Computed values

PBEsol+DMFT predicts that Heusler NbCo2Al in Fm-3m (+3% shear strain between [001] and [110]) has a highest long-lived on-site d-electron moment in the paramagnetic (PM) phase of 0.559 μ_B, a largest instantaneous d-shell moment m_inst of 1.709 μ_B and a quasiparticle mass renormalization of 2.031.
PBEsol+DMFT gives Br2 F2 K2 Ni1 in C2/m a highest long-lived on-site d-electron moment in the paramagnetic (PM) phase of 1.907 μ_B and a largest instantaneous d-shell moment m_inst of 1.931 μ_B.
PBEsol+DMFT gives Ni1 Ta2 in P4/nmm a highest long-lived on-site d-electron moment in the paramagnetic (PM) phase of 0.060 μ_B, a largest instantaneous d-shell moment m_inst of 1.043 μ_B and a quasiparticle mass renormalization of 1.079.
PBEsol+DMFT gives ZrNiAl-type LaPdSn (+1.5% uniaxial strain along [11-20]) a highest long-lived on-site d-electron moment in the paramagnetic (PM) phase of 0.016 μ_B, a largest instantaneous d-shell moment m_inst of 0.740 μ_B and a quasiparticle mass renormalization of 1.006.
PBEsol+DMFT gives CrAuSe4 in P2/m a highest long-lived on-site d-electron moment in the paramagnetic (PM) phase of 3.252 μ_B and a largest instantaneous d-shell moment m_inst of 3.471 μ_B.
PBEsol+DMFT gives Hf1 Pd1 Ti1 W1 in P4mm a highest long-lived on-site d-electron moment in the paramagnetic (PM) phase of 0.073 μ_B, a largest instantaneous d-shell moment m_inst of 1.603 μ_B and a quasiparticle mass renormalization of 1.056.
PBEsol+DMFT gives alpha-PbO2-type titanium(IV) oxide (-1.5% biaxial strain in the (001) plane, other dimensions held) a highest long-lived on-site d-electron moment in the paramagnetic (PM) phase of 0.035 μ_B and a largest instantaneous d-shell moment m_inst of 1.157 μ_B.
PBEsol+DMFT predicts that C3 Si2 Ti1 in Pmm2 (on the lattice of ZrSi2C3) has a highest long-lived on-site d-electron moment in the paramagnetic (PM) phase of 0.011 μ_B and a largest instantaneous d-shell moment m_inst of 1.427 μ_B.
PBEsol+DMFT gives Lu3Ni2O6 in I4/mmm a highest long-lived on-site d-electron moment in the paramagnetic (PM) phase of 0.528 μ_B, a largest instantaneous d-shell moment m_inst of 1.145 μ_B and a quasiparticle mass renormalization of 2.517.
PBEsol+DMFT gives B1 Te1 Ti2 in R-3m a highest long-lived on-site d-electron moment in the paramagnetic (PM) phase of 0.113 μ_B, a largest instantaneous d-shell moment m_inst of 1.583 μ_B and a quasiparticle mass renormalization of 1.143.
PBEsol+DMFT gives Ba2 F2 O1 Se2 V2 in I4/mmm (-1.5% uniaxial strain along [100]) (remark: not the ground state) a highest long-lived on-site d-electron moment in the paramagnetic (PM) phase of 2.904 μ_B and a largest instantaneous d-shell moment m_inst of 3.009 μ_B.
PBEsol+DMFT predicts that N1 Se1 Ti1 Zr1 in P-6m2 has a highest long-lived on-site d-electron moment in the paramagnetic (PM) phase of 0.137 μ_B, a largest instantaneous d-shell moment m_inst of 1.544 μ_B and a quasiparticle mass renormalization of 1.164.
PBEsol+DMFT gives titanium digermanide in P6_222 a highest long-lived on-site d-electron moment in the paramagnetic (PM) phase of 0.112 μ_B, a largest instantaneous d-shell moment m_inst of 1.639 μ_B and a quasiparticle mass renormalization of 1.118.
PBEsol+DMFT predicts that Ge2 Nb2 Ta1 Ti1 in P4mm has a highest long-lived on-site d-electron moment in the paramagnetic (PM) phase of 0.106 μ_B, a largest instantaneous d-shell moment m_inst of 1.707 μ_B and a quasiparticle mass renormalization of 1.106.
PBEsol+DMFT predicts that Ag1 Mn1 O2 in C2/m (remark: not the ground state) has a highest long-lived on-site d-electron moment in the paramagnetic (PM) phase of 3.897 μ_B and a largest instantaneous d-shell moment m_inst of 3.975 μ_B.
PBEsol+DMFT gives Cl4 K2 Ni1 in P4/mmm (on the lattice of K2PtCl4) a highest long-lived on-site d-electron moment in the paramagnetic (PM) phase of 1.835 μ_B and a largest instantaneous d-shell moment m_inst of 1.879 μ_B.